Relaxed structures from a DFT study of HCOOH adsorbed on Ru(0001) precovered with 2.0 CH2CHCHCH2 per nm²

They can include metastable forms and reference structures, such as a clean host or a free molecule. Learned potentials proposed many of the starting structures, and made any amorphous part.

A slab (C9H14O2Ru64), relaxed in rev-vdW-DF2 with the first 32 atoms held:
89
Lattice="10.8425 0 0 -5.4212 9.3898 0 0 0 25" pbc="T T F"
Ru 0 1.565 6
Ru 2.711 1.565 6
Ru 5.421 1.565 6
Ru 8.132 1.565 6
Ru -1.355 3.912 6
Ru 1.355 3.912 6
Ru 4.066 3.912 6
Ru 6.777 3.912 6
Ru -2.711 6.26 6
Ru 0 6.26 6
Ru 2.711 6.26 6
Ru 5.421 6.26 6
Ru -4.066 8.607 6
Ru -1.355 8.607 6
Ru 1.355 8.607 6
Ru 4.066 8.607 6
Ru 1.355 0.783 8.138
Ru 4.066 0.783 8.138
Ru 6.777 0.783 8.138
Ru 9.487 0.783 8.138
Ru 0 3.13 8.138
Ru 2.711 3.13 8.138
Ru 5.421 3.13 8.138
Ru 8.132 3.13 8.138
Ru -1.355 5.477 8.138
Ru 1.355 5.477 8.138
Ru 4.066 5.477 8.138
Ru 6.777 5.477 8.138
Ru -2.711 7.825 8.138
Ru 0 7.825 8.138
Ru 2.711 7.825 8.138
Ru 5.421 7.825 8.138
Ru 0.005 1.555 10.269
Ru 2.705 1.553 10.267
Ru 5.422 1.556 10.261
Ru 8.129 1.556 10.265
Ru -1.355 3.909 10.271
Ru 1.355 3.908 10.255
Ru 4.067 3.909 10.273
Ru 6.777 3.907 10.259
Ru 0.01 6.247 10.262
Ru 5.43 6.246 10.261
Ru -2.697 6.254 10.282
Ru 2.724 6.254 10.285
Ru -4.06 8.6 10.285
Ru -1.352 8.6 10.254
Ru 1.363 8.601 10.276
Ru 4.069 8.6 10.257
Ru 4.073 0.749 12.332
Ru 6.772 0.738 12.318
Ru 9.46 0.749 12.329
Ru 2.697 3.105 12.318
Ru 8.113 3.089 12.334
Ru 1.353 5.502 12.314
Ru 6.777 5.506 12.315
Ru -2.708 7.822 12.311
Ru 0.015 7.847 12.309
Ru 2.707 7.844 12.319
Ru 5.423 7.816 12.306
Ru 1.349 0.737 12.397
Ru -0.019 3.122 12.37
Ru 5.414 3.107 12.38
Ru -1.355 5.511 12.421
Ru 4.065 5.503 12.425
C 4.085 2.519 14.136
C -1.316 2.583 14.153
H 3.045 2.935 14.321
H 8.485 3.001 14.333
H -4.103 7.908 14.272
C 5.184 3.401 14.494
C -0.218 3.477 14.479
C 5.026 4.844 14.511
C -0.382 4.922 14.48
O 1.394 0.885 14.598
H 4.13 1.493 14.553
H 9.578 1.565 14.584
C 3.785 5.549 14.593
C -1.624 5.62 14.587
H 0.53 5.495 14.715
H 5.935 5.409 14.765
H 2.896 4.996 14.912
H -2.505 5.066 14.927
H 6.04 2.982 15.034
H 0.646 3.065 15.006
H -1.586 6.649 14.951
H 3.824 6.575 14.967
O -4.078 8.113 15.304
C 1.386 0.016 15.479
H 1.419 0.31 16.544

A slab (C9H14O2Ru64), relaxed in rev-vdW-DF2 with the first 32 atoms held:
89
Lattice="10.8425 0 0 -5.4212 9.3898 0 0 0 25" pbc="T T F"
Ru 0 1.565 6
Ru 2.711 1.565 6
Ru 5.421 1.565 6
Ru 8.132 1.565 6
Ru -1.355 3.912 6
Ru 1.355 3.912 6
Ru 4.066 3.912 6
Ru 6.777 3.912 6
Ru -2.711 6.26 6
Ru 0 6.26 6
Ru 2.711 6.26 6
Ru 5.421 6.26 6
Ru -4.066 8.607 6
Ru -1.355 8.607 6
Ru 1.355 8.607 6
Ru 4.066 8.607 6
Ru 1.355 0.783 8.138
Ru 4.066 0.783 8.138
Ru 6.777 0.783 8.138
Ru 9.487 0.783 8.138
Ru 0 3.13 8.138
Ru 2.711 3.13 8.138
Ru 5.421 3.13 8.138
Ru 8.132 3.13 8.138
Ru -1.355 5.477 8.138
Ru 1.355 5.477 8.138
Ru 4.066 5.477 8.138
Ru 6.777 5.477 8.138
Ru -2.711 7.825 8.138
Ru 0 7.825 8.138
Ru 2.711 7.825 8.138
Ru 5.421 7.825 8.138
Ru -1.358 8.622 10.235
Ru 1.359 8.595 10.248
Ru 0.017 1.559 10.26
Ru 2.718 1.565 10.272
Ru 5.431 1.553 10.29
Ru 8.136 1.558 10.282
Ru -1.346 3.923 10.28
Ru 1.372 3.916 10.275
Ru 4.088 3.904 10.258
Ru 6.785 3.909 10.26
Ru -2.701 6.255 10.275
Ru 0.006 6.253 10.275
Ru 2.713 6.259 10.275
Ru 5.429 6.254 10.278
Ru -4.05 8.605 10.259
Ru 4.069 8.607 10.267
Ru 4.058 0.777 12.342
Ru 9.528 0.757 12.326
Ru 0.008 3.141 12.348
Ru 2.728 3.141 12.326
Ru 5.449 3.113 12.316
Ru 8.155 3.153 12.305
Ru -1.343 5.466 12.321
Ru 1.349 5.456 12.341
Ru -2.703 7.828 12.321
Ru 2.719 7.844 12.315
Ru 5.426 7.842 12.303
Ru 1.343 0.8 12.376
Ru 6.816 0.815 12.422
Ru 4.054 5.504 12.373
Ru 6.809 5.482 12.394
Ru -0.008 7.819 12.396
C 2.849 4.675 14.169
C -0.999 8.678 14.216
O 10.088 0.54 14.324
C 0.474 1.101 14.309
C 5.368 4.737 14.342
H 4.256 0.398 14.365
H 2.862 3.565 14.381
H 5.356 3.617 14.392
C 1.506 9.066 14.414
O 0.312 2.6 14.481
C 4.089 5.377 14.497
C 0.339 8.185 14.479
C 6.879 1.101 14.577
H 1.929 5.102 14.614
C 6.636 5.383 14.569
H 2.481 8.583 14.622
H -1.834 8.12 14.669
H 7.802 1.582 14.911
H -0.549 2.708 14.941
H 5.964 1.533 14.994
H 7.439 4.759 14.972
H 4.044 6.332 15.032
H 6.594 6.385 15.013
H 0.451 7.247 15.032
H 1.114 0.774 15.154

A slab (C9H14O2Ru64), relaxed in rev-vdW-DF2 with the first 32 atoms held:
89
Lattice="10.8425 0 0 -5.4212 9.3898 0 0 0 25" pbc="T T F"
Ru 0 1.565 6
Ru 2.711 1.565 6
Ru 5.421 1.565 6
Ru 8.132 1.565 6
Ru -1.355 3.912 6
Ru 1.355 3.912 6
Ru 4.066 3.912 6
Ru 6.777 3.912 6
Ru -2.711 6.26 6
Ru 0 6.26 6
Ru 2.711 6.26 6
Ru 5.421 6.26 6
Ru -4.066 8.607 6
Ru -1.355 8.607 6
Ru 1.355 8.607 6
Ru 4.066 8.607 6
Ru 1.355 0.783 8.138
Ru 4.066 0.783 8.138
Ru 6.777 0.783 8.138
Ru 9.487 0.783 8.138
Ru 0 3.13 8.138
Ru 2.711 3.13 8.138
Ru 5.421 3.13 8.138
Ru 8.132 3.13 8.138
Ru -1.355 5.477 8.138
Ru 1.355 5.477 8.138
Ru 4.066 5.477 8.138
Ru 6.777 5.477 8.138
Ru -2.711 7.825 8.138
Ru 0 7.825 8.138
Ru 2.711 7.825 8.138
Ru 5.421 7.825 8.138
Ru 1.365 8.599 10.237
Ru 0 1.545 10.278
Ru 2.717 1.565 10.277
Ru 5.434 1.56 10.255
Ru 8.139 1.562 10.268
Ru -1.344 3.902 10.259
Ru 1.353 3.908 10.267
Ru 4.083 3.912 10.27
Ru 6.781 3.909 10.258
Ru -2.715 6.263 10.268
Ru 0.002 6.257 10.272
Ru 2.714 6.258 10.287
Ru 5.432 6.254 10.278
Ru -4.054 8.608 10.28
Ru -1.358 8.599 10.261
Ru 4.067 8.612 10.264
Ru 4.036 0.766 12.334
Ru 9.499 0.772 12.314
Ru 0.004 3.094 12.324
Ru 2.718 3.145 12.293
Ru 8.132 3.135 12.327
Ru 4.089 5.507 12.32
Ru 6.766 5.483 12.345
Ru -2.709 7.836 12.314
Ru -0.006 7.832 12.334
Ru 2.744 7.827 12.34
Ru 5.411 7.82 12.323
Ru 1.358 0.781 12.392
Ru 6.806 0.775 12.399
Ru 5.381 3.14 12.402
Ru -1.38 5.506 12.383
Ru 1.383 5.459 12.379
C -2.515 4.641 14.164
C 1.194 8.783 14.162
H 4.361 0.934 14.325
C 5.315 1.551 14.291
H -0.049 3.474 14.318
H 8.313 3.521 14.349
C 0.003 4.607 14.278
H -4.051 8.104 14.338
H 0.233 8.2 14.334
C 6.534 0.807 14.508
C 1.302 5.18 14.54
C -1.249 5.287 14.497
O 1.403 1.089 14.602
C 5.16 2.957 14.563
H 7.431 5.106 14.615
H 2.05 8.239 14.602
H 4.17 3.278 14.901
H 2.072 4.48 14.883
H 7.335 1.262 15.099
H 5.979 3.449 15.1
H 1.321 6.134 15.078
H -1.257 6.213 15.08
O -4.002 8.331 15.353
C 1.435 0.24 15.501
H 1.484 0.552 16.559

A slab (C9H14O2Ru64), relaxed in rev-vdW-DF2 with the first 32 atoms held:
89
Lattice="10.8425 0 0 -5.4212 9.3898 0 0 0 25" pbc="T T F"
Ru 0 1.565 6
Ru 2.711 1.565 6
Ru 5.421 1.565 6
Ru 8.132 1.565 6
Ru -1.355 3.912 6
Ru 1.355 3.912 6
Ru 4.066 3.912 6
Ru 6.777 3.912 6
Ru -2.711 6.26 6
Ru 0 6.26 6
Ru 2.711 6.26 6
Ru 5.421 6.26 6
Ru -4.066 8.607 6
Ru -1.355 8.607 6
Ru 1.355 8.607 6
Ru 4.066 8.607 6
Ru 1.355 0.783 8.138
Ru 4.066 0.783 8.138
Ru 6.777 0.783 8.138
Ru 9.487 0.783 8.138
Ru 0 3.13 8.138
Ru 2.711 3.13 8.138
Ru 5.421 3.13 8.138
Ru 8.132 3.13 8.138
Ru -1.355 5.477 8.138
Ru 1.355 5.477 8.138
Ru 4.066 5.477 8.138
Ru 6.777 5.477 8.138
Ru -2.711 7.825 8.138
Ru 0 7.825 8.138
Ru 2.711 7.825 8.138
Ru 5.421 7.825 8.138
Ru 1.354 3.918 10.231
Ru -1.338 8.618 10.248
Ru 0.015 1.563 10.286
Ru 2.716 1.558 10.299
Ru 5.432 1.559 10.266
Ru 8.148 1.565 10.264
Ru -1.343 3.905 10.28
Ru 4.079 3.9 10.257
Ru 6.789 3.898 10.261
Ru 2.728 6.25 10.288
Ru -2.693 6.255 10.262
Ru 0.004 6.272 10.277
Ru 5.419 6.253 10.272
Ru -4.057 8.598 10.287
Ru 1.365 8.596 10.265
Ru 4.084 8.605 10.251
Ru 4.078 0.764 12.326
Ru 9.496 0.782 12.328
Ru -0.013 3.141 12.327
Ru 5.458 3.148 12.324
Ru 8.152 3.168 12.317
Ru -1.374 5.463 12.321
Ru 1.345 5.465 12.325
Ru 6.823 5.483 12.308
Ru -2.717 7.795 12.301
Ru 2.751 7.83 12.32
Ru 5.452 7.806 12.316
Ru 1.354 0.739 12.394
Ru 6.813 0.788 12.38
Ru 2.733 3.129 12.372
Ru 4.12 5.502 12.444
Ru -0.018 7.8 12.407
C 7.917 0.021 14.213
C 1.659 3.939 14.167
H 1.484 5.042 14.339
H -3.965 7.902 14.308
H 2.616 8.316 14.413
C 6.606 0.584 14.495
C 2.993 3.452 14.47
C 4.151 4.341 14.456
C -0.013 9.157 14.453
H 4.464 0.311 14.647
H 8.781 0.575 14.625
O 1.28 0.897 14.598
H 0.82 3.361 14.592
C 4.091 5.763 14.61
C -0.044 7.729 14.578
H 5.116 3.854 14.679
H -0.982 7.288 14.93
H 6.54 1.562 14.979
H 3.091 2.505 15.008
H 3.157 6.193 14.983
H 4.987 6.263 14.985
H 0.847 7.243 14.988
O -4.028 8.132 15.33
C 1.298 0.037 15.487
H 1.229 0.338 16.547

A slab (C9H14O2Ru64), relaxed in rev-vdW-DF2 with the first 32 atoms held:
89
Lattice="10.8425 0 0 -5.4212 9.3898 0 0 0 25" pbc="T T F"
Ru 0 1.565 6
Ru 2.711 1.565 6
Ru 5.421 1.565 6
Ru 8.132 1.565 6
Ru -1.355 3.912 6
Ru 1.355 3.912 6
Ru 4.066 3.912 6
Ru 6.777 3.912 6
Ru -2.711 6.26 6
Ru 0 6.26 6
Ru 2.711 6.26 6
Ru 5.421 6.26 6
Ru -4.066 8.607 6
Ru -1.355 8.607 6
Ru 1.355 8.607 6
Ru 4.066 8.607 6
Ru 1.355 0.783 8.138
Ru 4.066 0.783 8.138
Ru 6.777 0.783 8.138
Ru 9.487 0.783 8.138
Ru 0 3.13 8.138
Ru 2.711 3.13 8.138
Ru 5.421 3.13 8.138
Ru 8.132 3.13 8.138
Ru -1.355 5.477 8.138
Ru 1.355 5.477 8.138
Ru 4.066 5.477 8.138
Ru 6.777 5.477 8.138
Ru -2.711 7.825 8.138
Ru 0 7.825 8.138
Ru 2.711 7.825 8.138
Ru 5.421 7.825 8.138
Ru 8.143 1.572 10.236
Ru 1.353 3.889 10.223
Ru -0.003 1.55 10.285
Ru 2.716 1.565 10.282
Ru 5.423 1.552 10.255
Ru -1.346 3.929 10.29
Ru 4.071 3.905 10.273
Ru 6.773 3.907 10.267
Ru -2.706 6.252 10.286
Ru 0.011 6.27 10.255
Ru 2.713 6.263 10.269
Ru 5.424 6.257 10.271
Ru -4.06 8.607 10.277
Ru -1.352 8.607 10.271
Ru 1.354 8.608 10.271
Ru 4.062 8.619 10.259
Ru 4.051 0.769 12.32
Ru 9.471 0.767 12.323
Ru -0.005 3.128 12.324
Ru 8.138 3.122 12.314
Ru 2.695 3.154 12.308
Ru 4.07 5.517 12.308
Ru 6.757 5.501 12.317
Ru -2.73 7.839 12.309
Ru -0.023 7.844 12.334
Ru 2.74 7.825 12.313
Ru 5.396 7.802 12.317
Ru 1.35 0.766 12.395
Ru 6.773 0.779 12.414
Ru 5.375 3.166 12.436
Ru -1.403 5.505 12.437
Ru 1.366 5.481 12.381
C 7.798 1.64 14.205
C 1.171 4.123 14.155
H 7.985 2.746 14.33
H 0.28 3.441 14.325
H -4.126 8.025 14.326
C -0.365 6.124 14.441
C 6.448 1.208 14.505
C 5.329 2.149 14.486
C 0.967 5.528 14.473
O 1.377 1.017 14.596
H 2.065 3.638 14.588
C 5.446 3.573 14.584
C -1.594 5.406 14.605
H -0.389 7.21 14.649
H 8.626 1.07 14.657
H 4.352 1.705 14.73
H 6.394 4.008 14.915
H 4.572 4.127 14.94
H -1.532 4.386 14.995
H -2.455 5.971 14.972
H 1.749 6.067 15.016
H 6.306 0.277 15.062
O -4.075 8.255 15.342
C 1.384 0.164 15.492
H 1.43 0.472 16.551
